## UZr<sub>5</sub>C<sub>6</sub> (space group No. 12)
r2SCAN results
bulk modulus: 230 GPa